First-principles data

| compound | system | functional | remark | result |
|---|---|---|---|---|
| gaseous InMe2(PH3) | name: dimethyl(phosphine)indium | binary-encounter-Bethe (BEB) theory on G0W0 levels//ωB97X-D3(BJ) | this method missed its lab check | peak total electron-impact ionization cross section 17.2 Å² |
| gaseous GaH2(NMe2) | name: (dimethylamido)dihydridogallium | binary-encounter-Bethe (BEB) theory on Hartree-Fock orbitals with an ωB97M-V threshold | this method missed its lab check | peak total electron-impact ionization cross section 11.5 Å² |
| gaseous V(CF3)Cl3 | name: trichloro(trifluoromethyl)vanadium | binary-encounter-Bethe (BEB) theory on G0W0 levels//ωB97X-D3(BJ) | not checked against measurements | peak total electron-impact ionization cross section 17.8 Å²; electron energy at the peak of the ionization cross section 86 eV |
| gaseous GaCl(NH3) | name: amminechlorogallium | binary-encounter-Bethe (BEB) theory on G0W0 levels//ωB97X-D3(BJ) | this method missed its lab check | peak total electron-impact ionization cross section 10.7 Å² |
| gaseous VCl3(NEt2) | name: trichloro(diethylamido)vanadium | binary-encounter-Bethe (BEB) theory on G0W0 levels//ωB97X-D3(BJ) | not checked against measurements | peak total electron-impact ionization cross section 27.5 Å²; electron energy at the peak of the ionization cross section 74 eV |
| gaseous SnMe2Cl2 | name: dichlorodimethyltin | binary-encounter-Bethe (BEB) theory on G0W0 levels//ωB97X-D3(BJ) | this method missed its lab check | peak total electron-impact ionization cross section 17.1 Å² |
| gaseous Co(CO)(NO)(py) | name: carbonyl(nitrosyl)(pyridine)cobalt | binary-encounter-Bethe (BEB) theory on G0W0 levels//ωB97X-D3(BJ) | not checked against measurements; spin-contaminated | peak total electron-impact ionization cross section 23.8 Å²; electron energy at the peak of the ionization cross section 88 eV |
| gaseous [CuI]2 | name: copper monoiodide dimer | binary-encounter-Bethe (BEB) theory on G0W0 levels//ωB97X-D3(BJ) | not checked against measurements | peak total electron-impact ionization cross section 15.9 Å²; electron energy at the peak of the ionization cross section 92 eV |
| gaseous PbI2 | name: lead diiodide | binary-encounter-Bethe (BEB) theory on G0W0 levels//ωB97X-D3(BJ) | this method missed its lab check; too low, as an outer core shell is left out | peak total electron-impact ionization cross section 16.6 Å² |
| gaseous Ta(iPr)Cl4 | name: tetrachloro(isopropyl)tantalum | binary-encounter-Bethe (BEB) theory on G0W0 levels//ωB97X-D3(BJ) | not checked against measurements | peak total electron-impact ionization cross section 27.1 Å²; electron energy at the peak of the ionization cross section 70 eV |
| gaseous GaCl(NMe3) | name: chloro(trimethylamine)gallium | binary-encounter-Bethe (BEB) theory on Hartree-Fock orbitals with an ωB97M-V threshold | this method missed its lab check | peak total electron-impact ionization cross section 16.8 Å² |
| gaseous Ti(iPr)(OMe)3 | name: isopropyltrimethoxotitanium | binary-encounter-Bethe (BEB) theory on G0W0 levels//ωB97X-D3(BJ) | not checked against measurements | peak total electron-impact ionization cross section 28.2 Å²; electron energy at the peak of the ionization cross section 78 eV |
| gaseous InMe3(PH3) | name: trimethyl(phosphine)indium | binary-encounter-Bethe (BEB) theory on G0W0 levels//ωB97X-D3(BJ) | this method missed its lab check | peak total electron-impact ionization cross section 20.2 Å² |
| gaseous Sn(dmamp) | name: (1-dimethylamino-2-methyl-2-propoxo)tin | binary-encounter-Bethe (BEB) theory on G0W0 levels//ωB97X-D3(BJ) | this method missed its lab check | peak total electron-impact ionization cross section 26.4 Å² |
| gaseous Al(nPr)Cl | name: chloro(propyl)aluminium | binary-encounter-Bethe (BEB) theory on Hartree-Fock orbitals with an ωB97M-V threshold | this method missed its lab check | peak total electron-impact ionization cross section 14.5 Å² |
| gaseous Te(OH) | name: hydroxotellurium | binary-encounter-Bethe (BEB) theory on G0W0 levels//ωB97X-D3(BJ) | this method missed its lab check | peak total electron-impact ionization cross section 7.40 Å² |
| gaseous InMe3(OMe2) | name: (dimethyl ether)trimethylindium | binary-encounter-Bethe (BEB) theory on G0W0 levels//ωB97X-D3(BJ) | this method missed its lab check | peak total electron-impact ionization cross section 22.9 Å² |
| gaseous TiH3(SH) | name: trihydrido(sulfanyl)titanium | binary-encounter-Bethe (BEB) theory on G0W0 levels//ωB97X-D3(BJ) | not checked against measurements | peak total electron-impact ionization cross section 9.48 Å²; electron energy at the peak of the ionization cross section 65 eV |
| gaseous CaS | name: calcium monosulfide | binary-encounter-Bethe (BEB) theory on G0W0 levels//ωB97X-D3(BJ) | this method missed its lab check | peak total electron-impact ionization cross section 14.0 Å² |
| gaseous NbCl5(CO) | name: carbonylpentachloroniobium | binary-encounter-Bethe (BEB) theory on G0W0 levels//ωB97X-D3(BJ) | not checked against measurements | peak total electron-impact ionization cross section 24.3 Å²; electron energy at the peak of the ionization cross section 72 eV |
| gaseous Cu(acac)(C2Me2) | name: (acetylacetonato)(2-butyne)copper | binary-encounter-Bethe (BEB) theory on G0W0 levels//ωB97X-D3(BJ) | not checked against measurements | peak total electron-impact ionization cross section 29.7 Å²; electron energy at the peak of the ionization cross section 85 eV |
| gaseous GeH2Me2 | name: dimethylgermane | binary-encounter-Bethe (BEB) theory on Hartree-Fock orbitals with an ωB97M-V threshold | this method missed its lab check | peak total electron-impact ionization cross section 10.1 Å² |
| gaseous BH2(iPr) | name: isopropylborane | binary-encounter-Bethe (BEB) theory on G0W0 levels//ωB97X-D3(BJ) | this method missed its lab check | peak total electron-impact ionization cross section 11.7 Å² |
| gaseous Nb(OEt)5 | name: pentaethoxoniobium | binary-encounter-Bethe (BEB) theory on G0W0 levels//ωB97X-D3(BJ) | not checked against measurements | peak total electron-impact ionization cross section 44.2 Å²; electron energy at the peak of the ionization cross section 78 eV |